We ran PET-MAD-S 1.6 (machine-learned potential) on a 2D sheet of ZrSnS4 (uniaxial strain of +2.4% in the sheet plane, transverse to the shortest primitive vector) and found that its energy relative to the unstrained cell is 4.358 meV/atom and its uniaxial stress, positive in tension is 1.430 N/m. When PtPd2NiSi4 in Pm, No. 6 (shear strain of +2.25% between the [001] and [010] directions) is calculated with SevenNet-0 (machine-learned potential), the energy relative to the unstrained cell is 0.953 meV/atom and the shear stress is 0.933 GPa. We ran PET-MAD-S 1.6+D3(BJ) (machine-learned potential) on ordered GaP0.6As0.4 in R3m, No. 160 (biaxial ε∥ = +2.4%, (0001) plane) and found that its energy relative to the unstrained cell is 12.22 meV/atom and its mean in-plane stress, positive in tension is 3.784 GPa. We ran GFN1-xTB (tight binding) on In6P5As in C222 (+1.2% biaxial strain in the (001) plane) and found that its energy relative to the unstrained cell is 1.723 meV/atom and its mean in-plane stress, positive in tension is 0.852 GPa. We ran DFT (PBE) on ordered InP0.5As0.25Sb0.25 in R3m, No. 160 (biaxial ε∥ = -0.8%, (0001) plane) and found that its energy relative to the unstrained cell is 1.252 meV/atom and its mean in-plane stress, positive in tension is -0.849 GPa. We ran MACE-MPA-0+D3(BJ) (machine-learned potential) on ScIn2AlO6 in R3, No. 146 (biaxial ε∥ = +1.2%, (0001) plane) and found that its energy relative to the unstrained cell is 3.661 meV/atom and its mean in-plane stress, positive in tension is 4.213 GPa. When hexagonal NiS (biaxial ε∥ = -1%, (0001) plane) is calculated with MACE-MPA-0 (machine-learned potential), the energy relative to the unstrained cell is 1.643 meV/atom and the mean in-plane stress, positive in tension is -1.964 GPa. When Ta2O5 in Cmmm, No. 65 (biaxial ε∥ = -3%, (001) plane) is calculated with DFT (PBE), the energy relative to the unstrained cell is 50.28 meV/atom and the mean in-plane stress, positive in tension is -20.09 GPa. We ran CHGNet 0.3.0+D3(BJ) (machine-learned potential) on a 2D sheet of Bi2SeTe2 (uniaxial strain of -2% in the sheet plane, transverse to the shortest primitive vector) and found that its energy relative to the unstrained cell is 0.220 meV/atom and its uniaxial stress, positive in tension is -0.126 N/m. When NiAs-type MoN in P63/mmc (-2.4% biaxial strain in the (10-10) plane) is calculated with DFT (PBEsol) (remark: doubtful), the energy relative to the unstrained cell is 29.72 meV/atom. When Pb3S2Se in P-3m1, No. 164 (biaxial ε∥ = +0.8%, (0001) plane) is calculated with PET-MAD-S 1.6 (machine-learned potential), the energy relative to the unstrained cell is 0.714 meV/atom and the mean in-plane stress, positive in tension is 0.518 GPa. We ran PET-OMAD-S (machine-learned potential) on NbW2CN2 in P-6m2 (-2.4% uniaxial strain along [0001]) and found that its energy relative to the unstrained cell is 11.54 meV/atom and its uniaxial stress, positive in tension is -15.38 GPa. We ran MACE-MPA-0 (machine-learned potential) on YNbO4 in I-4m2 (+2% uniaxial strain along [110], other dimensions held) and found that its energy relative to the unstrained cell is 3.823 meV/atom and its uniaxial stress, positive in tension is 3.954 GPa. We ran DFT (PBEsol) on CaCdAsI in Pmm2, No. 25 (uniaxial strain ε = +3% along [001]) and found that its energy relative to the unstrained cell is 1.105 meV/atom and its uniaxial stress, positive in tension is 0.360 GPa. We ran MS2 on MnCoF4 in Cmmm, No. 65 (uniaxial strain ε = +1.6% along [100]) (remark: doubtful: it includes the strain energy of another functional's geometry) and found that its energy relative to the unstrained cell is 0.169 meV/atom. We ran DFT (PBE) on MgZn3O4 in Cm (+3% uniaxial strain along [001]) and found that its energy relative to the unstrained cell is 4.020 meV/atom and its uniaxial stress, positive in tension is 3.642 GPa.